Calculated properties

YAlSe3 (space group No. 6), (101) face; r2SCAN+rVV10; E_surf: 0.5 J m-2
CuMnVO4 (space group No. 63); spin-polarised G0W0 from HSE06 (with r2SCAN+U's spin-orbit coupling added); splitting between majority- and minority-spin CBMs (HSE06-based G0W0, SOC included): 0.00 eV; Eg (HSE06+G0W0+SOC): 2.44 eV; HSE06+G0W0+SOC energy of the lowest empty d level relative to the conduction band minimum: 0.00 eV
NbV2P (space group No. 86), treated as non-magnetic; DFT (r2SCAN); D_calc: 6.68 g/cc; atomization energy per atom: 5.48 eV/atom; Fermi-level density of states: 0.733 per eV per atom
Ti3IrO (space group No. 63); DFT (r2SCAN); formation enthalpy: -1.6 eV/atom
ZnIn2GeN4 (space group No. 121); DFT (r2SCAN); shear modulus: 72 GPa; modulus of elasticity: 187 GPa
AgCd2InSe4 (space group No. 121); r2SCAN+rVV10; net magnetic moment μ: 0.0 μ_B/atom
Mn3C2 (space group No. 167); DFT (r2SCAN); formation enthalpy: 0.0 eV/atom
Mn8Co (space group No. 139); DFT (r2SCAN); formation enthalpy: 0.0 eV/atom